{"formula": "Pd4Sr2As2SbP", "sg": "P4mm, no. 99", "case": "ε_biax = +1.6% in the (100) plane", "xc": "rSCAN", "density of states within about 0.2 eV of the Fermi level [states/eV per atom]": 0.421}
{"formula": "Li2GeMoO6", "sg": "R-3, no. 148", "case": "+3% [11-20]/[1-100] shear strain", "xc": "HSE06@PBE", "theoretical smallest direct gap [eV]": 4.327}
{"formula": "GaInNSb", "sg": "Pmm2, no. 25", "xc": "MACE-MPA-0 (machine-learned potential)", "remark": "doubtful: it relaxed to a cell whose proportions differ from the given one's by over 8%; without LO-TO splitting", "highest zone-center phonon frequency [cm-1]": 441}
{"formula": "Be3ZnO4", "sg": "Pm", "xc": "GGA-PBE", "remark": "doubtful: it includes the strain energy of another functional's geometry", "formation energy [eV/atom]": -2.27}
{"formula": "FeMnLi2O4", "sg": "I-4m2, no. 119", "case": "uniaxially strained by +2% along [110], zero transverse strain", "xc": "GGA-PBE", "density of states within about 0.2 eV of the Fermi level [states/eV per atom]": 0.399, "spin polarisation near the Fermi level [%]": -40.03, "largest spin moment on one atom [μB]": 3.815, "energy relative to the unstrained cell [meV/atom]": 2.075, "uniaxial stress, positive in tension [GPa]": 4.475}
{"formula": "ZrHfN", "sg": "Cmmm, no. 65", "xc": "GGA-PBEsol", "lattice constant a [Å]": 7.482, "lattice constant b [Å]": 7.602, "lattice constant c [Å]": 3.249, "density [g/cm³]": 10.20, "mean distance to the nearest neighbour [Å]": 2.227, "shortest distance from Zr to its first shell of neighbours [Å]": 2.246}
{"formula": "AlB2As3", "sg": "P-3m1, no. 164", "case": "under 3 GPa pressure", "xc": "LDA", "density of states within about 0.4 eV of the Fermi level [states/eV per atom]": 0.331}
{"formula": "RuTiSr2O6", "sg": "P4/mbm, no. 127", "case": "ε_biax = +1% in the (001) plane", "xc": "SevenNet-l3i5 (machine-learned potential)", "volume [Å³/atom]": 12.5}